formula, space group, case, method, remark, result
EtCp-covered IrAl(110) with Al/Ir termination, -, supercell area of 1.79 nm², rev-vdW-DF2, "not checked against measurements; a forced packing, past saturation", "average formation energy per adsorbate at a coverage of 4.5 nm⁻², relative to gas-phase CH4 and H2 6.83 eV"
Ru, #225, Ru-site Re at the (111) ISF, r2SCAN (VASP), -, "QTAIM charge of Re in the site adjacent to the fault plane 0.4 e; minimum Re–Ru separation for the site nearest the fault plane 2.617 Å; off-center displacement of Re at the site closest to the fault plane 0.00 Å; Q_Bader(Re), far from the fault 0.4 e; d_min(Re–Ru) far from the fault 2.679 Å; off-site shift Δr(Re) at a site remote from the fault 0.00 Å"
the gas-phase reaction [Ti(OiPr)4]2 → 2 Ti(OiPr)4, -, -, a collision-limit estimate on ωB97M-V//PBE0-D3(BJ), not checked against measurements, "log10(k∞,max/s⁻¹) at 200 °C 11.5"
C-for-N substitution at the (11-20) 180° domain wall of wurtzite-structure AlN, -, "armchair polarity inversion boundary, -1 charge state, one defect for every 107 Å² of boundary", PBEsol on r2SCAN+rVV10 geometries, "not checked against measurements; uncorrected for its images' field, which can attract the wall", defect–domain-wall binding energy (positive = attractive) -0.007 eV; magnitude of the defect energy difference between the two domains 0.000 eV
"dried amorphous SiO2 substrate with exposed, strained silicon sites and 1.4 × 10¹⁴ free OH groups per cm²", -, "F atom (bonded to Si of the surface; one of 2 alike) of reacted ClF3 (split into ClFO (with O from the slab, with no bond to the surface) and 2 × F (on Si)), coverage 0.69 × 10¹⁴ cm⁻²", r2SCAN on r2SCAN+rVV10 geometries, "one small patch, and a learned potential made the glass; the surface is metastable, as it has a lower form; other products may be lower", "ground-state q_Bader(F) -0.84 e; Bader atomic charge q(F) in the core-hole final state, hole charge counted 0.00 e; adsorbate Bader electron gain in the core-hole state (overstates charge transfer) 0.13; CLS_max − CLS_min for F 1s over like atoms (initial state) 0.06 eV"
O2 on GaN(0001) terminated by a 3:1 mix of NH2 and NH3 on the top Ga atoms, -, "not dissociated, surface concentration 0.95E14 cm-2", rev-vdW-DF2//r2SCAN+rVV10, not checked against measurements; the slab has an unscreened polarization field, adsorption energy (negative if bound) -0.09 eV
"Cl_i defect in amorphous In-Ga oxide, cation ratio In:Ga = 2:1", -, "charge -1, as a chloride ion, with Cl bonded to In at 2.51 Å, In at 2.53 Å", r2SCAN meta-GGA, a learned potential made the glass, harmonic frequency of the defect's highest localized mode with the host clamped 270 cm^-1; Bader charge of that Cl -0.63 e
Σ51 (551)[1-10] symmetric tilt grain boundary in rock-salt HfN, -, -, r2SCAN meta-GGA, not checked against measurements; a lower structure may exist, grain boundary energy (γgb) 1.789 J/m²; area-normalised excess volume 0.61 Å
H_1 on Co(0001), -, -, transition-state theory on RPBE, the same calculation in r2SCAN+rVV10 missed its lab check on barriers, site-to-site jump frequency per path along the easiest direction at 25 °C 3.9e+10 s⁻¹; site-to-site jump frequency per path along the easiest direction at 100 °C 1.3e+11 s⁻¹; site-to-site jump frequency per path along the easiest direction at 250 °C 5.3e+11 s⁻¹
V_O in a-In-Zn-O (In:Zn = 1:1), -, "Fermi level at the conduction band minimum (CBM), statistics over 26 possible electron trap sites", HISS, a learned potential made the glass; not checked against measurements, site fraction with stable q = +2 50 %; site fraction with stable q = 0 50 %
Nb on Mo's site beside N on S's site in free-standing monolayer 2H-MoS2, -, -, HSE06 hybrid DFT, a charge is only barely stable; such values missed their lab check, (2−/−) charge transition level above the VBM 2.13 eV; (2−/−) charge transition level below the CBM 0.09 eV; CTL (-1/-2) w.r.t. vacuum -4.24 eV
a-InGaZnO4 (cooling rate 3 K/ps), -, "O vacancy holding one H (charge 0; as H on metal; the missing O was bonded to 2 In, 1 Ga and 1 Zn; nearest metals In at 1.6 Å, Ga at 2.3 Å, Zn at 2.3 Å, In at 2.4 Å and Ga at 3.4 Å)", HSE06 on r2SCAN geometries, not checked against measurements; a learned potential made the glass; it may ionize in a larger cell; this form is never the stable one in HSE06, "rms width of the whole ESR spectrum from In, Ga and H hyperfine coupling 765.1 mT; residual In, Ga and H hyperfine-induced ESR width without the dominant nucleus (SD of the full spectrum about its centre) 11.4 mT; normalized participation ratio of the spin density (~170-atom cell) 0.020"